## barium zincate [No. 152]
DFT-HSE06 results
calculated minimum vertical gap between the valence and conduction bands: 4.00 eV
calculated E_g (with SOC): 3.97 eV
D_calc: 5.79 g cm⁻³
E_hull (compound itself excluded from the hull): -16 meV per atom

## Cs2TiTe3O12 [No. 166]
DFT-HSE06 results
calculated minimum vertical gap between the valence and conduction bands: 3.65 eV

## MgAsSe3 [No. 12]
DFT-HSE06 results
calculated minimum vertical gap between the valence and conduction bands: 2.30 eV

## titanium pyroarsenate [No. 15]
DFT-HSE06 results
calculated minimum vertical gap between the valence and conduction bands: 4.85 eV

## CdSiN2 [No. 122]
DFT-HSE06 results
calculated minimum vertical gap between the valence and conduction bands: 3.63 eV

## chalcopyrite AGSe
r2SCANh results
calculated minimum vertical gap between the valence and conduction bands: 1.46 eV
D_calc: 5.62 g cm⁻³
E_hull (compound itself excluded from the hull): -55 meV per atom
lab value: band gap 1.83 eV (direct), density 5.84 g/cm³ (chalcopyrite, X-ray)

## AlSiCN [P3m1]
DFT-HSE06 results
calculated minimum vertical gap between the valence and conduction bands: 4.90 eV

## silicon monoselenide [No. 51]
DFT-HSE06 results
calculated minimum vertical gap between the valence and conduction bands: 0.72 eV

## SrLa3MgAlO8 [No. 38]
DFT-HSE06 results
calculated minimum vertical gap between the valence and conduction bands: 4.34 eV
calculated E_g (with SOC): 4.19 eV
D_calc: 6.21 g cm⁻³
E_hull (compound itself excluded from the hull): 19 meV per atom

## AgMgInSe3 [No. 122]
DFT-HSE06 results
calculated minimum vertical gap between the valence and conduction bands: 1.73 eV
calculated E_g (with SOC): 1.63 eV

## lanthanum hafnate [No. 4]
DFT-HSE06 results
calculated minimum vertical gap between the valence and conduction bands: 5.99 eV
D_calc: 7.90 g cm⁻³
E_hull (compound itself excluded from the hull): 44 meV per atom
lab value: La2Hf2O7 (pyrochlore, Fd-3m): density 7.84 g/cm³

## Hg2As3Br [C2/c]
DFT-HSE06 results
calculated minimum vertical gap between the valence and conduction bands: 1.78 eV
calculated E_g (with SOC): 1.50 eV